Calculated properties

When TiAl (space group Pmmm, orthorhombic) (P4/mmm-type ordering) is calculated with SCAN (remark: doubtful: it includes the strain energy of another functional's geometry), the ΔE vs. Pmmm order is -234.4 meV/atom. When Mg2Co3Ni3C2 (space group P-4m2, tetragonal) is calculated with DFT-LDA (remark: doubtful: it includes the strain energy of another functional's geometry), the ΔE vs. Pmmm order is 11.12 meV/atom. When Sc2In3AlN6 (space group Fmmm, orthorhombic) (Fmmm ordering, 67% unlike pairs) is calculated with PBE0 (remark: doubtful: it includes the strain energy of another functional's geometry), the ΔE vs. Pmmm order is -2.712 meV/atom. When MnCo2NiAl4 (space group Pmmm, orthorhombic) (P4/mmm-type ordering) is calculated with SevenNet-l3i5 (machine-learned potential), the ΔE vs. Pmmm order is 3.297 meV/atom. When ordered Na0.25Rb0.75H (space group Fmm2, orthorhombic) is calculated with DFT (PBE), the ΔE vs. Pmmm order is -12.44 meV/atom. We ran PET-OMAD-S (machine-learned potential) on Ta2CN (space group Pmmm, orthorhombic) (P4/mmm-type ordering) and found that its ΔE vs. Pmmm order is 11.26 meV/atom. We ran PBE+SOC on CsCdI2Br (space group Pmm2, orthorhombic) and found that its ΔE vs. Pmmm order is 7.424 meV/atom. When ZrGe2SiO8 (space group Amm2, orthorhombic) is calculated with SevenNet-l3i5 (machine-learned potential), the ΔE vs. Pmmm order is -21.53 meV/atom. When IrNi2Cu (space group I4/mmm, tetragonal) is calculated with optB88-vdW (remark: doubtful: it includes the strain energy of another functional's geometry), the ΔE vs. Pmmm order is -7.452 meV/atom. We ran RPBE on CsGeI2Br (space group Pmm2, orthorhombic) (remark: doubtful: it includes the strain energy of another functional's geometry) and found that its ΔE vs. Pmmm order is 9.191 meV/atom. We ran DFT-LDA on Ti2NbN3 (space group Pmmn, orthorhombic) (remark: doubtful: it includes the strain energy of another functional's geometry) and found that its ΔE vs. Pmmm order is -3.295 meV/atom. When ScIn2AlN4 (space group Pmm2) is calculated with PBE0 (remark: doubtful: it includes the strain energy of another functional's geometry), the ΔE vs. Pmmm order is -34.31 meV/atom. We ran AM05 on Ti2CN (space group Pmm2, orthorhombic) (remark: doubtful: it includes the strain energy of another functional's geometry) and found that its ΔE vs. Pmmm order is -10.69 meV/atom. When Ti2CdSi (space group P4/mmm, tetragonal) is calculated with PET-OMAD-S (machine-learned potential), the ΔE vs. Pmmm order is 26.36 meV/atom. When MgAl3B8 (space group C2/m) is calculated with optB88-vdW (remark: doubtful: it includes the strain energy of another functional's geometry), the ΔE vs. Pmmm order is 4.593 meV/atom.